Calculated properties

ordered Hg0.2Zn0.8Se0.8Te0.2 (Imm2, no. 44), biaxially strained by +2.4% in the (001) plane | DFT (PBE) | mean electron effective mass 0.05 m_e
Pb2ZrTiO6 (P4/mmm) | mBJ (remark: doubtful) | mean electron effective mass 0.96 m_e
Sr3ZrHfTiO9 (Amm2, no. 38), P = 20 GPa | DFT (PBEsol) | mean electron effective mass 0.52 m_e
AgAuRe2O8 (I-4) | r2SCAN meta-GGA | mean electron effective mass 0.91 m_e
BaAl2TiO6 (R32, no. 155) | PBE+U | mean electron effective mass 1.03 m_e
antiperovskite Na3OCl, biaxially strained by +2% in the (111) plane | PBEsol+D3(BJ) | mean electron effective mass 0.35 m_e
YInN2 (Cm, no. 8) | DFT (PBEsol) | mean electron effective mass 0.17 m_e
ordered Cs0.5Rb0.5BiF4 (P2/m, no. 10), biaxially strained by +1% in the (010) plane | DFT (PBEsol) (remark: doubtful) | mean electron effective mass 1.21 m_e
ordered MgSn0.5Si0.5N2 (I-4, no. 82), biaxially strained by +1% in the (001) plane | DFT (PBEsol) | mean electron effective mass 0.25 m_e
ordered In0.25Ga0.75S (P3m1, no. 156), fixed InGa3Se4 cell | rev-vdW-DF2 | mean electron effective mass 0.15 m_e
LaBi5Al2O12 (Cm) | DFT (PBE) | mean electron effective mass 0.60 m_e
LaGaIn2O6 (R3, no. 146) | r2SCAN+rVV10 | mean electron effective mass 0.27 m_e
Hf2ZrO6 (I4/mmm, no. 139), P = 4 GPa | DFT (PBEsol) | mean electron effective mass 0.87 m_e
Ga3P2As (P3m1) | PBE+D3(BJ) (remark: doubtful) | mean electron effective mass 0.10 m_e
Li2SO4 (Cmcm) | DFT (PBEsol) | mean electron effective mass 0.66 m_e
SrPbSn2O6 (Amm2, no. 38), ε_[010] = +3%, uniaxial | DFT (PBE) | mean electron effective mass 0.54 m_e
beta-quartz silicon dioxide, biaxially strained by +1% in the (11-20) plane | DFT (PBE) | mean electron effective mass 0.51 m_e; vs experiment: SiO2 (amorphous): electron mass 0.5 m_e (film, tunnelling effective mass, thermally grown thin oxide, Fowler-Nordheim tunnelling)
MgZnGe2O6 (R3), on the lattice of MgZnSn2O6 | DFT-LDA | mean electron effective mass 0.21 m_e
ordered Ba0.5Sr0.5TiO3 (Fm-3m, no. 225), ε_[111] = -4.5%, uniaxial | DFT (PBEsol) | mean electron effective mass 0.52 m_e
GeSi2O6 (C2, no. 5), ε_[001] = -1.2%, uniaxial | GLLB-SC | mean electron effective mass 0.58 m_e
ordered Zr0.5Ti0.5O2 (Pmmm, no. 47) | r2SCAN meta-GGA (remark: doubtful) | mean electron effective mass 0.96 m_e
ordered W0.5Mo0.5O2 (P-6m2, no. 187) | DFT-LDA | mean electron effective mass 0.61 m_e
MoSeTe (Pm, no. 6) | vdW-DF-C09 (remark: doubtful) | mean electron effective mass 0.64 m_e
ordered Ga0.8Al0.2N (I-4m2, no. 119), biaxially strained by +1.5% in the (100) plane | DFT (PBEsol) | mean electron effective mass 0.17 m_e